DFT results

formula; symmetry; case; theory; remark; result
KAu5; P6/mmm; r2SCAN structure; r²SCAN; -; "specific Sharvin conductance, (0001) plane 0.504 ×10¹⁵ S/m²; specific Sharvin conductance, (10-10) plane 0.369 ×10¹⁵ S/m²; specific Sharvin conductance, (11-20) plane 0.376 ×10¹⁵ S/m²; specific Sharvin conductance, (10-11) plane 0.481 ×10¹⁵ S/m²"
a-In-Ga-Zn-O (In:Ga:Zn = 1:1:2) containing an H_i defect; -; mean over samples, EF = Ec, versus ½H2; DD-PBE0; "a learned potential made the glass; not checked against measurements"; "formation energy E^f[X^q] of the lowest-energy site, q = +1 -0.58 eV; most-stable-site formation energy (charge -1, only hydridic H counted at -1) 0.18 eV"
α-cristobalite SiO2(101) with 2.4 OSiMe3 and 2.4 OH per nm²; -; "surface Si atom (bonded to O and 2 C, and to F of the adsorbate; 1.4 Å below the adsorbate-free surface's top heavy atom; one of 2 alike) beside reacted ClF3 (split into CH3Cl (with CH3 from the slab, with no bond to the surface), CH3F (with CH3 from the slab, with no bond to the surface) and 2 × F (on Si)), coverage 0.61 per nm²"; r2SCAN on r2SCAN+rVV10 geometries; "one of several forms of this termination; other products may be lower"; "initial-state Bader charge of Si (no core hole) 3.02 e; net Bader charge of the core-ionized silicon atom, core-hole charge included 2.57 e"
dissociation of adsorbed CO into C and O adatoms on Ru(10-15) at an initial O coverage of 14.8 nm⁻²; -; periodic surface cell of 1.35 square nanometres; harmonic transition-state theory on optB88-vdW//rev-vdW-DF2; "the same calculation in rev-vdW-DF2 missed its lab check on clean surfaces' barriers; the surface itself rearranges; the layer rearranges into a higher form than its reference, and a lower one may exist; the barrier may be too high, as the path starts above the reactants' lowest state; the search may have missed a lower arrangement of the layer"; log10(k_rev/s⁻¹) at 300 °C, per site at unit coverages 6.1
gas-phase reaction Al(CH3CH(CH2)CH3)2I → AlH(CH3CH(CH2)CH3)I + CH3C(CH2)CH3; -; -; ωB97M-V//PBE0-D3(BJ); "this method missed its lab check on main-group barriers; the saddle lies below the separated products"; one-step enthalpy of activation, 298 K 108.1 kJ/mol
organosilica glass (SiCOH) with equimolar CH3 and Si (model composition Si22C22O33H66); -; reaction Si-O + HF → Si-F + H-O of one molecule with one Si-O bond, single typical site: bond length 1.63 Å, Si under attack with 3 O and 1 C neighbors, departing O with 2 Si neighbors and a bond angle of 148°; rev-vdW-DF2 on r2SCAN+rVV10 geometries; "the same calculation in r2SCAN+rVV10 missed its lab check on reaction energies; the glass is a bond-switching model"; product-state energy with the free molecule plus empty glass as the zero of energy (negative = more stable) -0.20 eV
W; Im-3m; free-standing 1.7 nm diameter [100] nanowire, 45 atoms per repeat, 300 K, current along the wire, by projection on atomic spheres; r²SCAN; the k-mesh may miscount a channel; ballistic conductance fraction at undercoordinated sites 71.0 %
amorphous 3:1:2 indium-gallium-zinc oxide; -; In atom (bonded to 6 O at 2.08 to 2.60 Å), quenched structure 4, no defects; HSE06 on r2SCAN geometries; "such values missed their lab check, which had only other elements; a learned potential made the glass"; quadrupole coupling constant C_Q of ¹¹⁵In 225 MHz
MoSi2; I4/mmm; C11b structure, under a constant hydrostatic pressure of 4 GPa, in tension along [001], other stresses relaxed, stress and strain counted from the hydrostatic state; r²SCAN; -; "lateral strain ε_lat normal to the plane containing the load axis and [100] at 1% longitudinal tensile strain -0.2 %; lateral strain ε_lat normal to the plane containing the load axis and [100] at 2.5% longitudinal tensile strain -0.5 %; lateral strain ε_lat normal to the plane containing the load axis and [100] at 5% longitudinal tensile strain -0.9 %; lateral strain ε_lat normal to the plane containing the load axis and [100] at 7.5% longitudinal tensile strain -1.3 %; lateral strain ε_lat normal to the plane containing the load axis and [100] at 10% longitudinal tensile strain -1.7 %"
one He atom on free-standing graphene with a 21.8° tilt boundary of pentagons and heptagons; -; at the TS for diffusion through the layer; r2SCAN+rVV10; -; "vertical distance from the central plane of the sheet 0.06 Å; lateral distance from the defect center 0.02 Å; q_Bader(He) -0.07 e; shortest guest–sheet He–C distance 1.63 Å; pore expansion (mean in-plane displacement of the nearest atoms away from the guest) 0.06 Å; maximal single-atom displacement in the host sheet 0.35 Å"
the Σ53 (720)[001] symmetric tilt grain boundary in fcc Al; -; -; r²SCAN; this method missed its lab check; "grain boundary energy (γgb) 0.686 J m-2; areal excess volume 0.44 Å"
SiH4* + F* -> SiH3* + HF* step on the Si-terminated C54-TiSi2(111) slab; -; -; r2SCAN+rVV10//rev-vdW-DF2; "not checked against measurements; a pose with a barely broken bond is lower"; ΔEr (each adsorbed species calculated separately) 0.71 eV
Ca and Hf co-doped wurtzite AlN (8.33% and 8.33% of cation sites, respectively); -; (0001) film, +2% biaxial strain, one Al40Ca4Hf4N48 SQS; r2SCAN+rVV10; not checked against measurements; stiffened longitudinal acoustic velocity along c 8.57 km/s
fluorosilicate glass (SiOF) with 7 atomic percent fluorine (model composition Si36F8O68); -; one NO molecule; r2SCAN+rVV10; "not checked against measurements; the glass is a bond-switching model; the search can miss sites where the gas takes an electron or reacts; in some cells a lower path may be missing"; "gas permeation barrier, taken as the maximum insertion energy along the easiest path through the glass with respect to the free gas (median of 5 supercells) 0.30 eV; permeation barrier including zero-point energy, from the gas phase to the top of the easiest path through the glass (median over 5 cells) 0.35 eV; median diffusion barrier over 5 cells (highest point on the lowest-barrier path through the glass, relative to the lowest-energy site) 0.63 eV; zero-point-corrected migration barrier (maximum along the most favorable pathway through the glass, referenced to the deepest site, median of 5 simulation cells) 0.65 eV"
AlN(0001) with θ(NH2) = 0.75 and θ(NH3) = 0.25 per top-layer Al atom; -; reaction N-H* + Hf(NMe2)4 → N-Hf(NMe2)3* + HNMe2 (Hf(NMe2)4 = tetrakis(dimethylamido)hafnium), 1.00 nm² periodic slab model; r2SCAN+rVV10; "crowded by its periodic images; the polar slab has an unscreened field"; Bader net atomic charge of the reacting Hf at the saddle point 2.44 e
Rh; Fm-3m; free-standing 1.71 nm thick (100) film, 9 atomic layers, 300 K, current along [011]; RPBE on rescaled r2SCAN geometries; not checked against measurements; "Sharvin conductance per unit width 38.2 G₀/nm; ballistic Landauer conductance per cross-sectional area G/A 1.71 ×10¹⁵ S/m²; ratio of ballistic conductance per cross-sectional area to that of the bulk 0.755; conductivity relative to bulk at the same constant relaxation time 0.591"